Computed values

HCl(ads) → Cl(ads) + H(ads) on Ru(0001) with 6.9 Cl atoms per nm² preadsorbed (periodic surface cell of 1.02 square nanometres) was studied in r2SCAN+rVV10//rev-vdW-DF2 (remark: the same calculation in rev-vdW-DF2 missed its lab check on clean surfaces' barriers; an adsorbed state may be short-lived; the saddle is mainly another motion than the bond's breaking), where its activation energy from the adsorbed reactant equals 0.17 eV. Within RPBE//rev-vdW-DF2, the loss of one Cl atom from adsorbed MoOCl4 to the Mo(321) surface, leaving MoOCl3* and Cl*, at a chlorine precoverage of 7.2 atoms per nm² (periodic surface cell of 1.11 square nanometres) (remark: an adsorbed state may be short-lived; it may split as it lands; the saddle has no imaginary mode on a rigid slab; the layer rearranges into a higher form than its reference, and a lower one may exist; the reactant is unbound in this method, so this means little) is found to have an activation energy from the adsorbed reactant of 0.21 eV. Within rev-vdW-DF2, the elementary step CH3CH2OH* ⟶ CH3CHOH* + H* on a Rh(111) surface precovered with hexafluoroacetylacetonate at 1.3 nm⁻² (1.57 nm² cell, hfac: hexafluoroacetylacetonate) (remark: this method missed its lab check on clean surfaces' barriers) is found to have an activation energy from the adsorbed reactant of 0.80 eV and an Ea,rev (from separately adsorbed products) of 0.75 eV. Within RPBE//rev-vdW-DF2, the dissociation step *SiH(CH3)3 → *SiH(CH3)2 + *CH3 on F/Ir(111) with 11.6 F atoms per nm² already on the surface (periodic surface cell of 1.03 square nanometres) (remark: an adsorbed state may be short-lived; only an estimate, as no saddle converged) is found to have an activation energy from the adsorbed reactant of 1.34 eV. the reaction Ni(iPr-dad)2* → Ni(iPr-dad)* + iPr-dad* on Al/Ni-terminated NiAl(110) precovered with 21.9 Ni per nm² (1.64 nm² cell, iPr-dad: 1,4-diisopropyl-1,4-diazabutadiene) was studied in r2SCAN+rVV10//rev-vdW-DF2 (remark: the same calculation in rev-vdW-DF2 missed its lab check on clean surfaces' barriers; may include the slab's own magnetism; the barrier may be far too high, as the path may not begin at the reactant's lowest pose; the program warned about an electronic state; DFT didn't follow the whole path), where its activation energy from the adsorbed reactant equals 0.84 eV. Within optB88-vdW//rev-vdW-DF2, the reaction RuH(PF3)3* → RuH(PF3)2* + PF3* on Al/Ru-terminated RuAl(110) (remark: the same calculation in rev-vdW-DF2 missed its lab check; an earlier saddle may be higher) is found to have an activation energy from the adsorbed reactant of 0.26 eV.